Computed values

an isolated pair of neutral Co and La atoms, lowest electronic state found, relative to the separate atoms; scalar-relativistic Hartree-Fock (remark: not checked against measurements); pair interaction energy at an interatomic distance of 1.3 Å 35.42 eV; pair interaction energy at an interatomic distance of 1.4 Å 23.27 eV; pair interaction energy at an interatomic distance of 1.5 Å 15.90 eV; pair interaction energy at an interatomic distance of 1.6 Å 11.56 eV; pair interaction energy at an interatomic distance of 1.8 Å 7.149 eV; pair interaction energy at an interatomic distance of 2 Å 4.413 eV
neutral Fe atom interacting with a neutral Ag atom in vacuum, lowest potential curve found, separated-atom asymptote set to zero; scalar-relativistic LDA (remark: not checked against measurements); pair interaction energy at an interatomic distance of 1.3 Å 31.43 eV; pair interaction energy at an interatomic distance of 1.4 Å 19.62 eV; pair interaction energy at an interatomic distance of 1.5 Å 12.07 eV; pair interaction energy at an interatomic distance of 1.6 Å 7.001 eV; pair interaction energy at an interatomic distance of 1.8 Å 1.330 eV; pair interaction energy at an interatomic distance of 2 Å -1.006 eV
neutral Co atom interacting with a neutral Ru atom in vacuum, lowest potential curve found, separated-atom asymptote set to zero; scalar-relativistic MP2 (remark: not checked against measurements; far from CCSD(T), as second order isn't enough); pair interaction energy at an interatomic distance of 1.2 Å 31.82 eV; pair interaction energy at an interatomic distance of 1.3 Å 15.45 eV; pair interaction energy at an interatomic distance of 1.5 Å -0.163 eV
an isolated pair of neutral Nb and La atoms, lowest electronic state found, relative to the separate atoms; scalar-relativistic ωB97M-V (remark: not checked against measurements); pair interaction energy at an interatomic distance of 0.35 Å 8705.0 eV; pair interaction energy at an interatomic distance of 0.4 Å 5986.0 eV; pair interaction energy at an interatomic distance of 0.45 Å 4304.1 eV; pair interaction energy at an interatomic distance of 0.5 Å 3186.4 eV; pair interaction energy at an interatomic distance of 0.6 Å 1813.3 eV; pair interaction energy at an interatomic distance of 0.7 Å 1046.9 eV
neutral Ge atom interacting with a neutral Ru atom in vacuum, lowest potential curve found, separated-atom asymptote set to zero; scalar-relativistic PBE0 (remark: not checked against measurements); pair interaction energy at an interatomic distance of 1.3 Å 36.47 eV; pair interaction energy at an interatomic distance of 1.4 Å 21.55 eV; pair interaction energy at an interatomic distance of 1.5 Å 12.09 eV; pair interaction energy at an interatomic distance of 1.6 Å 5.928 eV; pair interaction energy at an interatomic distance of 1.8 Å -0.477 eV; pair interaction energy at an interatomic distance of 2 Å -2.663 eV
neutral Al atom interacting with a neutral Ni atom in vacuum, lowest potential curve found, separated-atom asymptote set to zero; scalar-relativistic PBE0 (remark: not checked against measurements); pair interaction energy at an interatomic distance of 0.2 Å 6962.5 eV; pair interaction energy at an interatomic distance of 0.25 Å 4439.3 eV; pair interaction energy at an interatomic distance of 0.3 Å 2899.7 eV; pair interaction energy at an interatomic distance of 0.35 Å 1955.3 eV; pair interaction energy at an interatomic distance of 0.4 Å 1364.8 eV; pair interaction energy at an interatomic distance of 0.45 Å 978.4 eV
an isolated pair of neutral Ar and Ru atoms, lowest electronic state found, relative to the separate atoms; scalar-relativistic ωB97M-V (remark: not checked against measurements); pair interaction energy at an interatomic distance of 0.25 Å 8451.8 eV; pair interaction energy at an interatomic distance of 0.3 Å 5606.8 eV; pair interaction energy at an interatomic distance of 0.35 Å 3889.0 eV; pair interaction energy at an interatomic distance of 0.4 Å 2701.2 eV; pair interaction energy at an interatomic distance of 0.45 Å 1934.2 eV; pair interaction energy at an interatomic distance of 0.5 Å 1425.4 eV
neutral Ar atom interacting with a neutral Fe atom in vacuum, lowest potential curve found, separated-atom asymptote set to zero; scalar-relativistic r2SCAN (remark: not checked against measurements); pair interaction energy at an interatomic distance of 0.5 Å 908.2 eV; pair interaction energy at an interatomic distance of 0.6 Å 521.5 eV; pair interaction energy at an interatomic distance of 0.7 Å 288.8 eV; pair interaction energy at an interatomic distance of 0.8 Å 166.2 eV; pair interaction energy at an interatomic distance of 0.9 Å 103.1 eV; pair interaction energy at an interatomic distance of 1 Å 67.87 eV
isolated Si⁰–Si⁰ atom pair, lowest potential curve found, separated-atom asymptote set to zero; scalar-relativistic CCSD(T) (remark: not checked against measurements); pair interaction energy at an interatomic distance of 0.9 Å 75.95 eV; pair interaction energy at an interatomic distance of 1 Å 51.27 eV; pair interaction energy at an interatomic distance of 1.1 Å 34.90 eV; pair interaction energy at an interatomic distance of 1.2 Å 23.37 eV; pair interaction energy at an interatomic distance of 1.3 Å 15.00 eV; pair interaction energy at an interatomic distance of 1.4 Å 8.915 eV
neutral C atom interacting with a neutral Ne atom in vacuum, lowest potential curve found, separated-atom asymptote set to zero; scalar-relativistic ωB97M-V (remark: not checked against measurements); pair interaction energy at an interatomic distance of 0.3 Å 669.6 eV; pair interaction energy at an interatomic distance of 0.35 Å 477.2 eV; pair interaction energy at an interatomic distance of 0.4 Å 341.9 eV; pair interaction energy at an interatomic distance of 0.45 Å 246.0 eV; pair interaction energy at an interatomic distance of 0.5 Å 178.3 eV; pair interaction energy at an interatomic distance of 0.6 Å 96.36 eV
an isolated pair of neutral P and S atoms, lowest electronic state found, relative to the separate atoms; scalar-relativistic LDA (remark: not checked against measurements); pair interaction energy at an interatomic distance of 0.125 Å 11978.1 eV; pair interaction energy at an interatomic distance of 0.15 Å 8748.6 eV; pair interaction energy at an interatomic distance of 0.2 Å 5058.8 eV; pair interaction energy at an interatomic distance of 0.25 Å 3176.4 eV; pair interaction energy at an interatomic distance of 0.3 Å 2145.5 eV; pair interaction energy at an interatomic distance of 0.35 Å 1548.5 eV
neutral Y atom interacting with a neutral Ag atom in vacuum, lowest potential curve found, separated-atom asymptote set to zero; scalar-relativistic CCSD(T) (remark: not checked against measurements); pair interaction energy at an interatomic distance of 0.9 Å 328.5 eV; pair interaction energy at an interatomic distance of 1 Å 201.8 eV; pair interaction energy at an interatomic distance of 1.1 Å 127.3 eV; pair interaction energy at an interatomic distance of 1.2 Å 81.90 eV; pair interaction energy at an interatomic distance of 1.3 Å 53.32 eV; pair interaction energy at an interatomic distance of 1.5 Å 22.94 eV
neutral N atom interacting with a neutral Hg atom in vacuum, lowest potential curve found, separated-atom asymptote set to zero; scalar-relativistic PBE0 (remark: not checked against measurements); pair interaction energy at an interatomic distance of 0.2 Å 8790.9 eV; pair interaction energy at an interatomic distance of 0.25 Å 5449.7 eV; pair interaction energy at an interatomic distance of 0.3 Å 3551.8 eV; pair interaction energy at an interatomic distance of 0.35 Å 2389.2 eV; pair interaction energy at an interatomic distance of 0.4 Å 1666.9 eV; pair interaction energy at an interatomic distance of 0.45 Å 1200.2 eV
neutral Kr atom interacting with a neutral Sr atom in vacuum, lowest potential curve found, separated-atom asymptote set to zero; scalar-relativistic PBE0 (remark: not checked against measurements); pair interaction energy at an interatomic distance of 0.3 Å 8694.3 eV; pair interaction energy at an interatomic distance of 0.35 Å 5863.2 eV; pair interaction energy at an interatomic distance of 0.4 Å 4062.9 eV; pair interaction energy at an interatomic distance of 0.45 Å 2937.9 eV; pair interaction energy at an interatomic distance of 0.5 Å 2190.7 eV; pair interaction energy at an interatomic distance of 0.6 Å 1177.5 eV
neutral Na atom interacting with a neutral Cd atom in vacuum, lowest potential curve found, separated-atom asymptote set to zero; scalar-relativistic CCSD(T) (remark: not checked against measurements); pair interaction energy at an interatomic distance of 3 Å 0.008 eV
neutral Fe atom interacting with a neutral Au atom in vacuum, lowest potential curve found, separated-atom asymptote set to zero; scalar-relativistic r2SCAN (remark: not checked against measurements); pair interaction energy at an interatomic distance of 0.35 Å 7388.3 eV; pair interaction energy at an interatomic distance of 0.4 Å 5008.4 eV; pair interaction energy at an interatomic distance of 0.45 Å 3516.7 eV; pair interaction energy at an interatomic distance of 0.5 Å 2537.1 eV; pair interaction energy at an interatomic distance of 0.6 Å 1367.2 eV; pair interaction energy at an interatomic distance of 0.7 Å 749.8 eV
an isolated pair of neutral Mg and Re atoms, lowest electronic state found, relative to the separate atoms; scalar-relativistic LDA (remark: not checked against measurements; lacks spin-orbit coupling, which matters here); pair interaction energy at an interatomic distance of 0.9 Å 164.1 eV; pair interaction energy at an interatomic distance of 1 Å 105.8 eV; pair interaction energy at an interatomic distance of 1.1 Å 68.68 eV; pair interaction energy at an interatomic distance of 1.2 Å 44.36 eV; pair interaction energy at an interatomic distance of 1.3 Å 29.17 eV; pair interaction energy at an interatomic distance of 1.4 Å 19.71 eV
neutral Cl atom interacting with a neutral As atom in vacuum, lowest potential curve found, separated-atom asymptote set to zero; scalar-relativistic Hartree-Fock (remark: not checked against measurements); pair interaction energy at an interatomic distance of 0.5 Å 1113.0 eV; pair interaction energy at an interatomic distance of 0.6 Å 608.2 eV; pair interaction energy at an interatomic distance of 0.7 Å 357.4 eV; pair interaction energy at an interatomic distance of 0.8 Å 225.7 eV; pair interaction energy at an interatomic distance of 0.9 Å 149.1 eV; pair interaction energy at an interatomic distance of 1 Å 99.88 eV
neutral Ti atom interacting with a neutral Rb atom in vacuum, lowest potential curve found, separated-atom asymptote set to zero; scalar-relativistic r2SCAN (remark: not checked against measurements); pair interaction energy at an interatomic distance of 0.25 Å 8669.5 eV; pair interaction energy at an interatomic distance of 0.3 Å 5693.9 eV; pair interaction energy at an interatomic distance of 0.35 Å 3961.8 eV; pair interaction energy at an interatomic distance of 0.4 Å 2718.9 eV; pair interaction energy at an interatomic distance of 0.45 Å 1918.7 eV; pair interaction energy at an interatomic distance of 0.5 Å 1400.6 eV
an isolated pair of neutral Si and Zn atoms, lowest electronic state found, relative to the separate atoms; scalar-relativistic PBE0 (remark: not checked against measurements); pair interaction energy at an interatomic distance of 0.2 Å 8015.0 eV; pair interaction energy at an interatomic distance of 0.25 Å 5034.7 eV; pair interaction energy at an interatomic distance of 0.3 Å 3291.0 eV; pair interaction energy at an interatomic distance of 0.35 Å 2223.9 eV; pair interaction energy at an interatomic distance of 0.4 Å 1544.1 eV; pair interaction energy at an interatomic distance of 0.45 Å 1106.5 eV
an isolated pair of neutral Nb and Rh atoms, lowest electronic state found, relative to the separate atoms; scalar-relativistic MP2 (remark: not checked against measurements); pair interaction energy at an interatomic distance of 1 Å 180.4 eV; pair interaction energy at an interatomic distance of 1.1 Å 106.5 eV; pair interaction energy at an interatomic distance of 1.2 Å 62.31 eV; pair interaction energy at an interatomic distance of 1.3 Å 34.58 eV
neutral K atom interacting with a neutral Y atom in vacuum, lowest potential curve found, separated-atom asymptote set to zero; scalar-relativistic Hartree-Fock (remark: not checked against measurements); pair interaction energy at an interatomic distance of 2 Å 6.351 eV; pair interaction energy at an interatomic distance of 2.2 Å 3.693 eV; pair interaction energy at an interatomic distance of 2.4 Å 2.225 eV; pair interaction energy at an interatomic distance of 2.6 Å 1.361 eV; pair interaction energy at an interatomic distance of 2.8 Å 0.819 eV; pair interaction energy at an interatomic distance of 3 Å 0.480 eV
neutral B atom interacting with a neutral Xe atom in vacuum, lowest potential curve found, separated-atom asymptote set to zero; scalar-relativistic ωB97M-V (remark: not checked against measurements); pair interaction energy at an interatomic distance of 1 Å 68.05 eV; pair interaction energy at an interatomic distance of 1.1 Å 46.73 eV; pair interaction energy at an interatomic distance of 1.2 Å 31.68 eV; pair interaction energy at an interatomic distance of 1.3 Å 21.43 eV; pair interaction energy at an interatomic distance of 1.4 Å 14.53 eV; pair interaction energy at an interatomic distance of 1.5 Å 9.933 eV
neutral Ne atom interacting with a neutral V atom in vacuum, lowest potential curve found, separated-atom asymptote set to zero; scalar-relativistic CCSD(T) (remark: not checked against measurements); pair interaction energy at an interatomic distance of 1.5 Å 4.946 eV; pair interaction energy at an interatomic distance of 1.6 Å 3.110 eV; pair interaction energy at an interatomic distance of 1.8 Å 1.343 eV; pair interaction energy at an interatomic distance of 2 Å 0.712 eV; pair interaction energy at an interatomic distance of 2.2 Å 0.462 eV; pair interaction energy at an interatomic distance of 2.4 Å 0.325 eV
neutral S atom interacting with a neutral Se atom in vacuum, lowest potential curve found, separated-atom asymptote set to zero; scalar-relativistic Hartree-Fock (remark: not checked against measurements); pair interaction energy at an interatomic distance of 0.5 Å 1095.5 eV; pair interaction energy at an interatomic distance of 0.6 Å 605.4 eV; pair interaction energy at an interatomic distance of 0.7 Å 356.7 eV; pair interaction energy at an interatomic distance of 0.8 Å 225.2 eV; pair interaction energy at an interatomic distance of 0.9 Å 148.5 eV; pair interaction energy at an interatomic distance of 1 Å 99.21 eV
neutral Rb atom interacting with a neutral Sr atom in vacuum, lowest potential curve found, separated-atom asymptote set to zero; scalar-relativistic Hartree-Fock (remark: not checked against measurements); pair interaction energy at an interatomic distance of 2.2 Å 6.409 eV; pair interaction energy at an interatomic distance of 2.4 Å 4.232 eV; pair interaction energy at an interatomic distance of 2.6 Å 2.909 eV; pair interaction energy at an interatomic distance of 2.8 Å 2.094 eV; pair interaction energy at an interatomic distance of 3 Å 1.552 eV; pair interaction energy at an interatomic distance of 3.25 Å 1.097 eV
neutral Mg atom interacting with a neutral Lu atom in vacuum, lowest potential curve found, separated-atom asymptote set to zero; scalar-relativistic Hartree-Fock (remark: not checked against measurements); pair interaction energy at an interatomic distance of 1.2 Å 50.93 eV; pair interaction energy at an interatomic distance of 1.3 Å 35.44 eV; pair interaction energy at an interatomic distance of 1.4 Å 24.86 eV; pair interaction energy at an interatomic distance of 1.5 Å 17.82 eV; pair interaction energy at an interatomic distance of 1.6 Å 13.03 eV; pair interaction energy at an interatomic distance of 1.8 Å 7.321 eV
neutral Tc atom interacting with a neutral La atom in vacuum, lowest potential curve found, separated-atom asymptote set to zero; scalar-relativistic MP2 (remark: not checked against measurements); pair interaction energy at an interatomic distance of 0.35 Å 8988.8 eV; pair interaction energy at an interatomic distance of 0.4 Å 6203.7 eV; pair interaction energy at an interatomic distance of 0.45 Å 4469.8 eV; pair interaction energy at an interatomic distance of 0.5 Å 3304.4 eV; pair interaction energy at an interatomic distance of 0.6 Å 1865.3 eV; pair interaction energy at an interatomic distance of 0.7 Å 1073.2 eV
neutral Cd atom interacting with a neutral W atom in vacuum, lowest potential curve found, separated-atom asymptote set to zero; scalar-relativistic MP2 (remark: not checked against measurements); pair interaction energy at an interatomic distance of 0.45 Å 5476.3 eV; pair interaction energy at an interatomic distance of 0.9 Å 422.5 eV; pair interaction energy at an interatomic distance of 1 Å 261.7 eV
neutral Te atom interacting with a neutral Bi atom in vacuum, lowest potential curve found, separated-atom asymptote set to zero; scalar-relativistic MP2 (remark: not checked against measurements; lacks spin-orbit coupling, which matters here); pair interaction energy at an interatomic distance of 2 Å 3.813 eV; pair interaction energy at an interatomic distance of 2.2 Å -0.343 eV; pair interaction energy at an interatomic distance of 2.4 Å -1.954 eV
an isolated pair of neutral F and Cs atoms, lowest electronic state found, relative to the separate atoms; scalar-relativistic PBE0 (remark: not checked against measurements); pair interaction energy at an interatomic distance of 0.2 Å 8859.2 eV; pair interaction energy at an interatomic distance of 0.25 Å 5455.0 eV; pair interaction energy at an interatomic distance of 0.3 Å 3612.2 eV; pair interaction energy at an interatomic distance of 0.35 Å 2519.6 eV; pair interaction energy at an interatomic distance of 0.4 Å 1798.7 eV; pair interaction energy at an interatomic distance of 0.45 Å 1300.4 eV
neutral Be atom interacting with a neutral Tc atom in vacuum, lowest potential curve found, separated-atom asymptote set to zero; scalar-relativistic Hartree-Fock (remark: not checked against measurements); pair interaction energy at an interatomic distance of 0.1 Å 11644.2 eV; pair interaction energy at an interatomic distance of 0.125 Å 8015.2 eV; pair interaction energy at an interatomic distance of 0.15 Å 5795.0 eV; pair interaction energy at an interatomic distance of 0.2 Å 3394.8 eV; pair interaction energy at an interatomic distance of 0.25 Å 2208.9 eV; pair interaction energy at an interatomic distance of 0.3 Å 1499.1 eV